{"compound": "tantalum metal (Ta)", "space_group": "Im-3m, #229", "system": "freestanding NW (wire axis ∥ [111], D = 1.73 nm), 37 atoms per unit cell", "method": "r²SCAN", "remark": "this method missed its lab check on elements' work functions; magnetic here, unlike the bulk, perhaps spuriously", "work function [eV]": 4.38}
{"compound": "gas-phase ion-pair formation e⁻ + Htfac → CH3C(O)CHC(CF2)OH⁺ + F⁻ + e⁻", "system": "parent molecule: trifluoroacetylacetone (enol)", "method": "B2GP-PLYP-D3(BJ)//ωB97X-D3(BJ)", "remark": "not checked against measurements", "thermodynamic threshold energy at 0 K [eV]": 9.43}
{"compound": "a single Mn adatom on Ru(0001)", "system": "unreacted with the surface", "method": "RPBE", "remark": "the same calculation in r2SCAN+rVV10 missed its lab check", "Eb = E_slab + E_atom − E_slab+atom [eV]": 3.05}
{"compound": "zinc blende indium(III) arsenide", "system": "zinc atom occupying an indium lattice site, in the q = -1 charge state", "method": "GGA-PBEsol", "remark": "its small supercell probably lowers the symmetry; the host's gap nearly or wholly closes in this functional", "on-site spring constant k_min of zinc in the most compliant direction [eV/Å²]": 5.6, "Zn self-force constant in the principal direction of intermediate stiffness [eV/Å²]": 5.6, "on-site force constant of Zn along the stiffest direction [eV/Å²]": 5.7}
{"compound": "initially clean Cu(111) after adsorption of 18.2 F atoms per nm²", "system": "surface area of 0.66 nm² per cell", "method": "r²SCAN+rVV10", "remark": "a rebuilt layer, which a real surface needn't reach", "number of broken back bonds per cell": 24}
{"compound": "reaction GeCl(NH2)3(g) → Ge(NH2)3(g) + Cl(g)", "method": "ωB97M-V//ωB97X-D3(BJ)", "remark": "not checked against measurements", "bond dissociation energy (BDE) at 0 K [eV]": 4.27}
{"compound": "gas-phase dissociative ionization e⁻ + SiF3(hfac) → SiF2(hfac)⁺ + F + 2 e⁻", "system": "hfac: hexafluoroacetylacetonato", "method": "PBE0-D3(BJ)//ωB97X-D3(BJ)", "remark": "not checked against measurements", "thermodynamic threshold energy at 0 K [eV]": 12.25}
{"compound": "gas-phase reaction Al(Me-amd)(CH3)2 → Al(Me-amd)(CH3) + CH3", "system": "Me-amd: N,N'-dimethylacetamidinate", "method": "a collision-limit estimate on CCSD(T)//PBE0-D3(BJ) with Lindemann falloff", "remark": "not checked against measurements", "log₁₀ kub (s⁻¹), upper bound at T = 300 °C and p(N2) = 100 Pa": -13.8}
{"compound": "titanium diboride (TiB2)", "space_group": "P6/mmm, #191", "system": "vacancy-assisted silver migration, at a Ti lattice site with a paired Ti vacancy, rich limits bounded by the pure elements or by spontaneously forming vacancies, no competing compounds included", "method": "optB86b-vdW on r²SCAN geometries", "remark": "the same calculation in r2SCAN missed its lab check; may not be converged with the cell's size; diffusion in real samples may be far faster", "Ea for diffusion, equilibrium cv, Ti-rich [eV]": 10.28, "Ea for diffusion, equilibrium cv, B-rich [eV]": 6.99}
{"compound": "an O vacancy with added N near the interface of amorphous Al2O3 on amorphous InGaZn4O7", "system": "1.0 Å into the amorphous InGaZn4O7 from interface 1", "method": "r²SCAN", "remark": "one site in one model; the glass itself may hold the carrier; includes a wider rearrangement of the stack; the same calculation in HSE06 missed its lab check", "defect level (+3/+2) above EV of a-InGaZn4O7 [eV]": 0.16, "defect level (+2/0) above EV of a-InGaZn4O7 [eV]": 0.37, "defect level (+2/-1) above EV of a-InGaZn4O7 [eV]": 0.43}
{"compound": "self-trapped holes (a peroxide at charge +2) in amorphous In-Ga oxide (In:Ga = 1:5)", "system": "on atoms within a few Å of an O site at the top of the valence band, originally bonded to Ga at 1.82 Å, Ga at 2.07 Å, In at 2.08 Å", "method": "HSE06 (relaxed in HSE06)", "remark": "a learned potential made the glass; not checked against measurements, and a related check on crystals missed; one site in one model; a lower form of another sort isn't counted", "effective U parameter (correlation energy) [eV]": -0.18}
{"compound": "the gas-phase reaction Sb(NEtMe)3 → Sb(NEtMe)2 + NEtMe", "method": "CCSD(T)//PBE0-D3(BJ)", "remark": "not checked against measurements", "bond dissociation enthalpy at 298 K [kJ/mol]": 237.6}